Computed values

formula	space group	functional	result
Y8RhGa3	P63mc	r2SCAN	electrons per atom (filled shells, Ga 4p) 2.6; band centre from the Fermi level (filled shells, Ga 4p) -1.80 eV
Cu2InGa2	P63/mmc	r2SCAN	electrons per atom (filled shells, Cu 3d) 9.7; band centre from the Fermi level (filled shells, Cu 3d) -3.55 eV; electrons per atom (filled shells, In 5s) 1.3; band centre from the Fermi level (filled shells, In 5s) -5.29 eV; electrons per atom (filled shells, In 5p) 2.1; band centre from the Fermi level (filled shells, In 5p) -3.35 eV
La3IrPd2Sn3	P-62m	r2SCAN	electrons per atom (filled shells, La 5d) 2.1; band centre from the Fermi level (filled shells, La 5d) -2.33 eV; electrons per atom (filled shells, La 4f) 0.2; band centre from the Fermi level (filled shells, La 4f) -1.75 eV; electrons per atom (filled shells, Ir 5d) 8.1; band centre from the Fermi level (filled shells, Ir 5d) -2.46 eV
SnAg₈Te₆	Pmn2₁, orthorhombic	r2SCAN+rVV10	electrons per atom (filled shells, Ag 4d) 9.9; band centre from the valence band top (filled shells, Ag 4d) -4.06 eV; electrons per atom (filled shells, Sn 5s) 1.3; band centre from the valence band top (filled shells, Sn 5s) -8.34 eV; electrons per atom (filled shells, Sn 5p) 2.3; electrons per atom (filled shells, Te 5s) 1.8
Sn₂Ni₇GeAs₂	I4/mmm, tetragonal	r2SCAN	electrons per atom (filled shells, As 4p) 3.6; band centre from the Fermi level (filled shells, As 4p) -3.90 eV
CoZnMg₆O₈	P4/mmm, tetragonal	r2SCAN+U	electrons per atom (filled shells, Zn 3d) 9.9; band centre from the valence band top (filled shells, Zn 3d) -5.17 eV; electrons per atom (filled shells, Co 3d) 7.2; band centre from the valence band top (filled shells, Co 3d) -2.69 eV; electrons per atom (filled shells, O 2p) 5.5; band centre from the valence band top (filled shells, O 2p) -3.23 eV
C₇H₇Cl₂CuNO	P1̄, triclinic	r2SCAN+rVV10	electrons per atom (filled shells, C 2p) 2.8; band centre from the valence band top (filled shells, C 2p) -5.38 eV; electrons per atom (filled shells, O 2p) 4.6; band centre from the valence band top (filled shells, O 2p) -4.76 eV; electrons per atom (filled shells, Cl 3p) 5.6; band centre from the valence band top (filled shells, Cl 3p) -1.67 eV
V2WMo	F-43m	r2SCAN	electrons per atom (filled shells, V 3d) 3.9; band centre from the Fermi level (filled shells, V 3d) -1.41 eV; electrons per atom (filled shells, W 5d) 5.0; band centre from the Fermi level (filled shells, W 5d) -2.35 eV; electrons per atom (filled shells, Mo 4d) 5.4; band centre from the Fermi level (filled shells, Mo 4d) -2.42 eV
SnInPd₂Sr	P2₁/m, monoclinic	r2SCAN	electrons per atom (filled shells, Sn 5s) 1.5; band centre from the Fermi level (filled shells, Sn 5s) -7.63 eV; electrons per atom (filled shells, Sn 5p) 3.0; band centre from the Fermi level (filled shells, Sn 5p) -2.76 eV
V6PtGa	Pm-3	r2SCAN	electrons per atom (filled shells, Ga 4p) 2.7; band centre from the Fermi level (filled shells, Ga 4p) -3.11 eV
PtBaGe₂Si	I4mm, tetragonal	r2SCAN	electrons per atom (filled shells, Ba 5p) 5.9; band centre from the Fermi level (filled shells, Ba 5p) -13.27 eV; electrons per atom (filled shells, Pt 5d) 9.0; band centre from the Fermi level (filled shells, Pt 5d) -3.84 eV; electrons per atom (filled shells, Ge 4s) 1.6; band centre from the Fermi level (filled shells, Ge 4s) -8.27 eV
Zr6AlSn2	P-62m	r2SCAN	electrons per atom (filled shells, Sn 5p) 3.1; band centre from the Fermi level (filled shells, Sn 5p) -2.33 eV
Ca2Au3Zn6	P-62m	r2SCAN	electrons per atom (filled shells, Au 5d) 9.8; band centre from the Fermi level (filled shells, Au 5d) -5.00 eV; electrons per atom (filled shells, Zn 3d) 10; band centre from the Fermi level (filled shells, Zn 3d) -7.56 eV
ZnMg₇	I4/mmm, tetragonal	r2SCAN	electrons per atom (filled shells, Zn 3d) 10; band centre from the Fermi level (filled shells, Zn 3d) -7.40 eV
SnIrZr	P6̄2c, hexagonal	r2SCAN	electrons per atom (filled shells, Zr 4d) 3.0; band centre from the Fermi level (filled shells, Zr 4d) -2.67 eV; electrons per atom (filled shells, Ir 5d) 8.1; band centre from the Fermi level (filled shells, Ir 5d) -3.09 eV; electrons per atom (filled shells, Sn 5s) 1.3; band centre from the Fermi level (filled shells, Sn 5s) -8.51 eV
Pd₆FeTe	P4/mmm, tetragonal	r2SCAN	electrons per atom (filled shells, Te 5p) 3.9; band centre from the Fermi level (filled shells, Te 5p) -5.22 eV
In6IBr5	C2/m	r2SCAN+rVV10	electrons per atom (filled shells, In 5s) 1.8; band centre from the valence band top (filled shells, In 5s) -3.49 eV; electrons per atom (filled shells, In 5p) 1.0; electrons per atom (filled shells, I 5p) 5.2; band centre from the valence band top (filled shells, I 5p) -2.92 eV; electrons per atom (filled shells, Br 4p) 5.3
BaBi2SnS6	R3	r2SCAN+rVV10	electrons per atom (filled shells, Ba 5p) 6.0; band centre from the valence band top (filled shells, Ba 5p) -12.45 eV; electrons per atom (filled shells, Bi 6s) 1.9; band centre from the valence band top (filled shells, Bi 6s) -10.16 eV; electrons per atom (filled shells, Bi 6p) 2.2; electrons per atom (filled shells, Sn 5s) 1.2
GaKH₃BP₂O₁₀	C2/c, monoclinic	r2SCAN	electrons per atom (filled shells, K 3p) 6.0; band centre from the valence band top (filled shells, K 3p) -10.42 eV; electrons per atom (filled shells, Ga 4s) 0.5; band centre from the valence band top (filled shells, Ga 4s) -7.17 eV; electrons per atom (filled shells, Ga 4p) 0.8; band centre from the valence band top (filled shells, Ga 4p) -4.88 eV
C₁₄H₁₆F₂N₂O₃	P1̄, triclinic	r2SCAN+rVV10	electrons per atom (filled shells, C 2p) 2.6; band centre from the valence band top (filled shells, C 2p) -6.07 eV; electrons per atom (filled shells, H 1s) 0.7; band centre from the valence band top (filled shells, H 1s) -6.05 eV; electrons per atom (filled shells, O 2p) 4.5; band centre from the valence band top (filled shells, O 2p) -4.58 eV
FrZnCmTe₃	Cmcm, orthorhombic	r2SCAN+rVV10	electrons per atom (filled shells, Zn 3d) 10; band centre from the valence band top (filled shells, Zn 3d) -6.85 eV; electrons per atom (filled shells, Cm 6d) 2.0; electrons per atom (filled shells, Cm 5f) 7.2; band centre from the valence band top (filled shells, Cm 5f) -3.11 eV; electrons per atom (filled shells, Te 5s) 1.8
RhLi₄SiO₆	C2, monoclinic	r2SCAN	electrons per atom (filled shells, Rh 4d) 7.0; band centre from the valence band top (filled shells, Rh 4d) -3.39 eV; electrons per atom (filled shells, Si 3p) 0.8; band centre from the valence band top (filled shells, Si 3p) -5.89 eV; electrons per atom (filled shells, O 2p) 5.1; band centre from the valence band top (filled shells, O 2p) -3.78 eV
Mn5Fe(PO4)6	P1	r2SCAN+U	electrons per atom (filled shells, Mn 3d) 4.9; band centre from the valence band top (filled shells, Mn 3d) -3.62 eV; electrons per atom (filled shells, Fe 3d) 5.6; band centre from the valence band top (filled shells, Fe 3d) -6.38 eV; electrons per atom (filled shells, P 3p) 1.0; band centre from the valence band top (filled shells, P 3p) -5.96 eV
LaSe₂O₆	C2/c, monoclinic	r2SCAN	electrons per atom (filled shells, O 2p) 4.8; band centre from the Fermi level (filled shells, O 2p) -2.69 eV
Ga₄Pt₃MnCa₂	P4̄m2, tetragonal	r2SCAN	electrons per atom (filled shells, Ga 4p) 2.4; band centre from the Fermi level (filled shells, Ga 4p) -3.20 eV
Mg2RhZn6	P-3m1	r2SCAN	electrons per atom (filled shells, Rh 4d) 8.9; band centre from the Fermi level (filled shells, Rh 4d) -2.42 eV; electrons per atom (filled shells, Zn 3d) 10; band centre from the Fermi level (filled shells, Zn 3d) -7.66 eV
Nb₂TaTe₆	C2/m, monoclinic	r2SCAN+rVV10	electrons per atom (filled shells, Ta 5d) 4.0; band centre from the Fermi level (filled shells, Ta 5d) -2.98 eV; electrons per atom (filled shells, Nb 4d) 4.3; band centre from the Fermi level (filled shells, Nb 4d) -2.41 eV; electrons per atom (filled shells, Te 5s) 1.8; band centre from the Fermi level (filled shells, Te 5s) -11.45 eV
VIn₂LiCl₅	Cmc2₁, orthorhombic	r2SCAN+U+rVV10	electrons per atom (filled shells, In 5s) 1.9; band centre from the valence band top (filled shells, In 5s) -2.82 eV; electrons per atom (filled shells, In 5p) 0.8; electrons per atom (filled shells, V 3d) 3.6; band centre from the valence band top (filled shells, V 3d) -1.18 eV; electrons per atom (filled shells, Cl 3p) 5.5
CuNi₃Ge	Cmcm, orthorhombic	r2SCAN	electrons per atom (filled shells, Ni 3d) 8.9; band centre from the Fermi level (filled shells, Ni 3d) -1.95 eV; electrons per atom (filled shells, Cu 3d) 9.7; band centre from the Fermi level (filled shells, Cu 3d) -3.38 eV; electrons per atom (filled shells, Ge 4s) 1.5; band centre from the Fermi level (filled shells, Ge 4s) -10.04 eV
Y6CSe3S2	C2/m	r2SCAN	electrons per atom (filled shells, Y 4d) 2.1; electrons per atom (filled shells, C 2p) 3.4; band centre from the Fermi level (filled shells, C 2p) -2.65 eV; electrons per atom (filled shells, Se 4p) 4.7; band centre from the Fermi level (filled shells, Se 4p) -4.67 eV; electrons per atom (filled shells, S 3p) 4.6
Ir₅V₂Ti	Pbam, orthorhombic	r2SCAN	electrons per atom (filled shells, Ti 3d) 2.8; band centre from the Fermi level (filled shells, Ti 3d) -2.53 eV; electrons per atom (filled shells, V 3d) 3.8; band centre from the Fermi level (filled shells, V 3d) -2.51 eV; electrons per atom (filled shells, Ir 5d) 7.9; band centre from the Fermi level (filled shells, Ir 5d) -3.69 eV
Sr₃P₂O₂S₆	P3̄m1, trigonal	r2SCAN	electrons per atom (filled shells, P 3p) 1.5; band centre from the valence band top (filled shells, P 3p) -5.33 eV; electrons per atom (filled shells, O 2p) 5.0; band centre from the valence band top (filled shells, O 2p) -3.98 eV; electrons per atom (filled shells, S 3p) 4.8; band centre from the valence band top (filled shells, S 3p) -2.30 eV